- a-InGaO (In:Ga = 1:2), In atom (bonded to 6 O; to 5 O without the defect; 3.51 Å from the defect) at interstitial H (charge -1; as H on metal; nearest metals Ga at 1.7 Å, In at 2.1 Å, Ga at 2.5 Å, Ga at 3.1 Å and Ga at 3.4 Å): LAK on r²SCAN geometries (remark: such values missed their lab check, which had only other elements; a learned potential made the glass; usually not the lowest form at this charge) C_Q(¹¹⁵In) -147 MHz
- a-InGaO (In:Ga = 1:1), In atom (bonded to 6 O at 2.04 to 2.39 Å), pristine, quenched model 7: LAK on r²SCAN geometries (remark: such values missed their lab check, which had only other elements; a learned potential made the glass) C_Q(¹¹⁵In) 259 MHz
- a-InGaO (In:Ga = 3:1), In atom (bonded to 5 O; 3.29 Å from the defect) at an O vacancy holding one H (charge +1; as H on metal; the missing O was bonded to 4 In; nearest metals In at 1.9 Å, In at 2.3 Å, In at 2.6 Å, In at 2.8 Å and In at 3.3 Å): r²SCAN (remark: such values missed their lab check, which had only other elements; a learned potential made the glass) C_Q(¹¹⁵In) 143 MHz, electric field gradient asymmetry parameter 0.40
- amorphous phase of In-Ga-Zn-O with 5:1:6 cation stoichiometry, In atom (bonded to 4 O; to 5 O without the defect; 2.48 Å from the defect) at an O vacancy holding one H (charge +1; as H on metal; the missing O was bonded to 2 In and 1 Ga; nearest metals Ga at 1.8 Å, In at 2.5 Å, In at 2.5 Å, Zn at 3.2 Å and In at 3.6 Å): LAK on r²SCAN geometries (remark: such values missed their lab check, which had only other elements; a learned potential made the glass) C_Q(¹¹⁵In) -371 MHz
- amorphous In-Zn oxide (In:Zn = 2:1), In atom (bonded to 6 O; 3.44 Å from the defect) at interstitial H (charge -1; as H on metal; nearest metals In at 1.7 Å, Zn at 1.8 Å, In at 2.1 Å, In at 3.3 Å and In at 3.4 Å): r²SCAN (remark: such values missed their lab check, which had only other elements; a learned potential made the glass; usually not the lowest form at this charge) C_Q(¹¹⁵In) 136 MHz, electric field gradient asymmetry parameter 0.59
- amorphous phase of In-Ga-Zn-O with 10:1:1 cation stoichiometry, In atom (bonded to 6 O; 3.72 Å from the defect) at an O vacancy with one H 3.3 Å away (charge -1; as H on metal; the missing O was bonded to 2 Ga and 1 Zn; the metals nearest to the vacant site are Ga at 1.6 Å, In at 2.0 Å, Ga at 2.2 Å, Zn at 3.3 Å and In at 3.7 Å): r²SCAN (remark: such values missed their lab check, which had only other elements; a learned potential made the glass; it may ionize in a larger cell; metals trap two of the electrons, and in HSE06 such forms are almost never as stable as charge +1; includes a lasting rearrangement of the glass) C_Q(¹¹⁵In) -206 MHz, electric field gradient asymmetry parameter 0.44
- amorphous In-Zn oxide (In:Zn = 5:1), In atom (bonded to 6 O at 2.03 to 2.35 Å), defect-free, quenched sample 6: r²SCAN with semicore states (remark: such values missed their lab check, which had only other elements; a learned potential made the glass) C_Q(¹¹⁵In) -260 MHz
- non-crystalline In2O3, In atom (bonded to 6 O; 2.82 Å from the defect) at interstitial H (charge +1; as a hydroxyl; nearest metals In at 2.6 Å, In at 2.7 Å, In at 2.8 Å, In at 2.9 Å and In at 2.9 Å): r²SCAN (remark: such values missed their lab check, which had only other elements; a learned potential made the glass) C_Q(¹¹⁵In) 186 MHz, electric field gradient asymmetry parameter 0.77
- a-InGaO (In:Ga = 2:1), In atom (bonded to 6 O; 3.79 Å from the defect) at interstitial H (charge -1; as a hydroxyl; nearest metals In at 2.5 Å, Ga at 2.7 Å, In at 2.8 Å, In at 2.8 Å and Ga at 2.9 Å): HSE06 on r²SCAN geometries (remark: such values missed their lab check, which had only other elements; a learned potential made the glass; it may ionize in a larger cell; metals trap two of the electrons, and in HSE06 such forms are almost never as stable as charge +1; includes a lasting rearrangement of the glass) C_Q(¹¹⁵In) 178 MHz
- amorphous phase of In-Ga-Zn-O with 2:3:1 cation stoichiometry, In atom (bonded to 6 O; to 5 O without the defect; 3.80 Å from the defect) at an O vacancy (charge +2; the missing O was bonded to 1 In, 1 Ga and 1 Zn; nearest metals Zn at 1.7 Å, Ga at 1.9 Å, In at 2.3 Å, Ga at 3.5 Å and Ga at 3.8 Å): LAK on r²SCAN geometries (remark: such values missed their lab check, which had only other elements; a learned potential made the glass) C_Q(¹¹⁵In) -145 MHz
- amorphous phase of In-Ga-Zn-O with 3:2:1 cation stoichiometry, In atom (bonded to 6 O; 3.56 Å from the defect) at interstitial H (charge +1; as a hydroxyl; nearest metals In at 2.4 Å, In at 2.6 Å, Ga at 3.0 Å, In at 3.1 Å and In at 3.3 Å): r²SCAN (remark: such values missed their lab check, which had only other elements; a learned potential made the glass) C_Q(¹¹⁵In) -207 MHz, electric field gradient asymmetry parameter 0.23
- InGaZnO4 (amorphous, low density, 5.24 g/cm³), In atom (bonded to 4 O; 2.64 Å from the defect) at an O vacancy holding two H (charge 0; as two H on metals; the missing O was bonded to 1 In, 1 Ga and 1 Zn; nearest metals Ga at 1.7 Å, Zn at 2.0 Å, In at 2.6 Å, Zn at 3.0 Å and In at 3.6 Å): r²SCAN (remark: such values missed their lab check, which had only other elements; a learned potential made the glass; includes a lasting rearrangement of the glass) C_Q(¹¹⁵In) 419 MHz, electric field gradient asymmetry parameter 0.47
- amorphous phase of In-Ga-Zn-O with 2:1:3 cation stoichiometry, In atom (bonded to 6 O at 2.14 to 2.27 Å), pristine, quenched model 4: LAK on r²SCAN geometries (remark: such values missed their lab check, which had only other elements; a learned potential made the glass) C_Q(¹¹⁵In) -102 MHz
- amorphous In-Ga-Zn oxide (In:Ga:Zn = 1:4:1), In atom (bonded to 5 O; to 6 O without the defect; 2.70 Å from the defect) at an O vacancy (charge 0; the missing O was bonded to 3 In and 1 Ga; nearest metals Ga at 1.6 Å, In at 1.8 Å, In at 2.6 Å, In at 2.7 Å and Ga at 3.2 Å): LAK on r²SCAN geometries (remark: such values missed their lab check, which had only other elements; a learned potential made the glass; the sign means little, as η is near 1) C_Q(¹¹⁵In) -129 MHz
- amorphous phase of In-Ga-Zn-O with 3:1:1 cation stoichiometry, In atom (bonded to 4 O and 1 H; to 5 O without the defect; 1.93 Å from the defect) at an O vacancy holding one H (charge -1; as H on metal; the missing O was bonded to 2 In, 1 Ga and 1 Zn; nearest metals Zn at 2.0 Å, Ga at 2.1 Å, In at 2.3 Å, In at 2.5 Å and In at 3.2 Å): HSE06 on r²SCAN geometries (remark: such values missed their lab check, which had only other elements; a learned potential made the glass; it may ionize in a larger cell; metals trap two of the electrons, and in HSE06 such forms are almost never as stable as charge +1) C_Q(¹¹⁵In) -229 MHz
- amorphous phase of In-Ga-Zn-O with 5:1:3 cation stoichiometry, In atom (bonded to 5 O and 1 H; to 6 O without the defect; 2.09 Å from the defect) at an O vacancy holding one H (charge -1; as H on metal; the missing O was bonded to 3 In and 1 Zn; nearest metals In at 2.0 Å, In at 2.0 Å, Zn at 2.3 Å, In at 2.5 Å and In at 3.7 Å): r²SCAN (remark: such values missed their lab check, which had only other elements; a learned potential made the glass; it may ionize in a larger cell; metals trap two of the electrons, and in HSE06 such forms are almost never as stable as charge +1) C_Q(¹¹⁵In) -135 MHz, electric field gradient asymmetry parameter 0.74
- amorphous In-Ga-Zn oxide (In:Ga:Zn = 4:1:1), In atom (bonded to 6 O; 3.83 Å from the defect) at an O vacancy (charge +2; the missing O was bonded to 3 In and 2 Zn; nearest metals In at 2.3 Å, Zn at 2.5 Å, In at 2.5 Å, Zn at 2.5 Å and In at 2.6 Å): HSE06 on r²SCAN geometries (remark: such values missed their lab check, which had only other elements; a learned potential made the glass; includes a lasting rearrangement of the glass; the sign means little, as η is near 1) C_Q(¹¹⁵In) 160 MHz
- a-InZnO (In:Zn = 1:1), In atom (neighbours O at 2.12, 2.25, 2.26, 2.30 and 2.33 Å; H at 1.79 Å; nearest metal In at 3.15 Å; 1.79 Å from the defect) at interstitial H (charge -1; as H on metal; nearest metals In at 1.8 Å, Zn at 2.6 Å, In at 3.1 Å, Zn at 3.1 Å and Zn at 3.1 Å): HSE06 on r²SCAN geometries (remark: such values missed their lab check, which had only other elements; a learned potential made the glass; usually not the lowest form at this charge) C_Q(¹¹⁵In) 341 MHz, electric field gradient asymmetry parameter 0.71
- amorphous In-Ga-Zn oxide (In:Ga:Zn = 2:1:2), In atom (bonded to 6 O; 3.70 Å from the defect) at an O vacancy with one H 2.1 Å away (charge -1; as H on metal; the missing O was bonded to 3 In and 1 Zn; the metals nearest to the vacant site are Zn at 1.7 Å, In at 1.7 Å, In at 2.1 Å, In at 2.6 Å and Zn at 3.6 Å): LAK on r²SCAN geometries (remark: such values missed their lab check, which had only other elements; a learned potential made the glass; it may ionize in a larger cell; metals trap two of the electrons, and in HSE06 such forms are almost never as stable as charge +1) C_Q(¹¹⁵In) 188 MHz